Calculated properties

According to PBE0-D3(BJ)//ωB97X-D3(BJ), the removal of one hydrogen atom from an isolated HfHCl3 molecule to leave HfCl3 (remark: not checked against measurements) has a bond dissociation energy (BDE) at 0 K of 3.13 eV.

According to B2GP-PLYP-D3(BJ)//ωB97X-D3(BJ), the gas-phase dissociation HfCl3(OPh) → HfCl2(OPh) + Cl (remark: not checked against measurements) has a bond dissociation energy (BDE) at 0 K of 5.32 eV.

According to ωB97M-V//ωB97X-D3(BJ), the gas-phase dissociation RuCpH(CO)2 → RuCpH(CO) + CO (remark: not checked against measurements; far from the other functionals) has a bond dissociation energy (BDE) at 0 K of 2.30 eV.

According to B2GP-PLYP-D3(BJ)//ωB97X-D3(BJ), the gas-phase dissociation Mo(O)EtCl → Mo(O)Et + Cl (remark: not checked against measurements; a ground state's spin is unsure) has a bond dissociation energy (BDE) at 0 K of 4.78 eV.

At the r2SCAN-D4//ωB97X-D3(BJ) level, the gas-phase dissociation SnMe(NH2) → Sn(NH2) + CH3 (remark: not checked against measurements) shows a bond dissociation energy (BDE) at 0 K of 2.26 eV.

According to B2GP-PLYP-D3(BJ)//ωB97X-D3(BJ), the gas-phase dissociation RuH(PF3)2 → Ru(PF3)2 + H (remark: not checked against measurements; a ground state's spin is unsure) has a bond dissociation energy (BDE) at 0 K of 2.82 eV.

According to PBE0-D3(BJ)//ωB97X-D3(BJ), the gas-phase dissociation WCl5(NCMe) → WCl4(NCMe) + Cl (NCMe: acetonitrile) (remark: not checked against measurements) has a bond dissociation energy (BDE) at 0 K of 2.59 eV.

At the ωB97M-V//ωB97X-D3(BJ) level, the gas-phase dissociation P(O)H → PO + H (remark: not checked against measurements) shows a bond dissociation energy (BDE) at 0 K of 2.81 eV.

At the CCSD(T)//ωB97X-D3(BJ) level, the removal of one oxygen atom from an isolated TeO2 molecule to leave TeO (remark: not checked against measurements) shows a bond dissociation energy (BDE) at 0 K of 3.91 eV.

At the B2GP-PLYP-D3(BJ)//ωB97X-D3(BJ) level, the removal of one hydrogen atom from an isolated SiH3(NC4H8) molecule to leave SiH2(NC4H8) (ligand: pyrrolidino) (remark: not checked against measurements) shows a bond dissociation energy (BDE) at 0 K of 3.68 eV.

At the PBE0-D3(BJ)//ωB97X-D3(BJ) level, the gas-phase dissociation Sn(allyl)Cl3 → SnCl3 + allyl (remark: not checked against measurements) shows a bond dissociation energy (BDE) at 0 K of 2.11 eV.

At the r2SCAN-D4//ωB97X-D3(BJ) level, the gas-phase dissociation Rh(allyl)3 → Rh(allyl)2 + allyl (remark: not checked against measurements) shows a bond dissociation energy (BDE) at 0 K of 1.90 eV.

At the CCSD(T)//ωB97X-D3(BJ) level, the gas-phase dissociation SeHMe → SeH + CH3 (remark: not checked against measurements) shows a bond dissociation energy (BDE) at 0 K of 2.62 eV.

According to ωB97M-V//ωB97X-D3(BJ), the gas-phase dissociation SiMeCl2 → SiCl2 + CH3 (remark: not checked against measurements) has a bond dissociation energy (BDE) at 0 K of 1.90 eV.

At the CCSD(T)//ωB97X-D3(BJ) level, the gas-phase dissociation SeMe(NHMe) → SeMe + NHMe (remark: not checked against measurements) shows a bond dissociation energy (BDE) at 0 K of 2.25 eV.

At the PBE0-D3(BJ)//ωB97X-D3(BJ) level, the gas-phase dissociation BMe2(NEt2) → BMe(NEt2) + CH3 (remark: not checked against measurements) shows a bond dissociation energy (BDE) at 0 K of 4.22 eV.